MgAu5Ag2 intermetallic [I4/mmm, tetragonal] by PET-OMAD-S (machine-learned potential) → elastic constant C44 45.65 GPa, Poisson's ratio (Hill average) 0.370, longitudinal speed of sound in a polycrystal 3.430 km/s, transverse speed of sound in a polycrystal 1.558 km/s, elastic Debye temperature 204.2 K